wurtzite AlN (P63mc), Ag on Al's site, charge +1, spin 3/2, about C3v symmetry, nucleus: Al with 4 N at 1.87 to 1.90 Å, 3.13 Å from the atom with the most spin, mean of 3 alike
functional: r²SCAN on HSE06 geometries
remark: the isotropic part lacks core polarization
a_iso(²⁷Al): -4.75 MHz
b(²⁷Al) = (A∥ − A_iso)/2: 0.42 MHz

alpha-Al2O3 (R-3c), point defect Os_Al, charge +2, spin 3/2, about C3 symmetry, nucleus: Al with 6 O at 1.82 to 2.03 Å, 3.6 Å from the atom with the most spin, mean of 3 alike
functional: r²SCAN on HSE06 geometries
remark: the isotropic part lacks core polarization
a_iso(²⁷Al): 2.51 MHz
b(²⁷Al) = (A∥ − A_iso)/2: 0.71 MHz